Simulation summary

Task: estimate the harmonic transition-state theory on optB88-vdW//rev-vdW-DF2 result for the dissociation of adsorbed CH3Cl into adsorbed CH3 and Cl on Mo(321) (remark: the same calculation in rev-vdW-DF2 missed its lab check on barriers).
Answer: log10(kf/s⁻¹) at 200 °C 11.8, log10(kf/s⁻¹) at 300 °C 12.0, log10(kf/s⁻¹) at 400 °C 12.2, log10 of the reverse rate constant in s⁻¹ at 300 °C, per site at unit coverages -12.2 and log10 of the reactive sticking probability at 300 °C 0.0

Task: estimate the harmonic transition-state theory on optB88-vdW//rev-vdW-DF2 result for detachment of the C(CHCH3)CHCHCHCH ring from Ru(cyclo[C(CHCH3)CHCHCHCH])* on Ru(10-11), with both the ring and Ru remaining adsorbed (remark: the same calculation in rev-vdW-DF2 missed its lab check on barriers).
Answer: log10(kf/s⁻¹) at 200 °C 9.4, log10(kf/s⁻¹) at 300 °C 10.0, log10(kf/s⁻¹) at 400 °C 10.4 and log10 of the reverse rate constant in s⁻¹ at 300 °C, per site at unit coverages 8.1